Calculated properties

Compound  Case  Theory  Remark  Result
bare TiN(100) slab  reaction C8H10N* + H2 → PhNMe2 + H* at a full inhibitor layer of N,N-dimethylaniline (bound by PhNMe2 → C8H10N* + ½ H2; 2.2 per nm²), A = 1.78 nm² per cell  r2SCAN+rVV10  this method missed its lab check on layers' densities and losses  activation barrier (from the adsorbed state) 0.68 eV; transition-state energy (relative to the separated reactants) 0.60 eV; reaction energy (from the separated reactants to the adsorbed products) -0.28 eV; reaction energy (from the separated reactants to the separated products) 1.27 eV; desorption energy of the gaseous product 1.56 eV
a-SiO2 with a surface OH coverage of 4.1 per nm²  reaction [C6H5O]* + HfCl4 → Cl* + [C6H5O]HfCl3 at a full inhibitor layer of phenol (bound by phenol + OH* → C6H5O* + H2O; 4.1 per nm²), A = 1.45 nm² per cell  r2SCAN+rVV10  one patch of a glass that a learned potential made; the slab has a lower form  reacting Hf-O distance at the transition state 2.32 Å; reacting Cl-Si distance at the transition state 2.47 Å; reacting Hf-Cl distance at the transition state 2.50 Å; reacting O-Si distance at the transition state 1.80 Å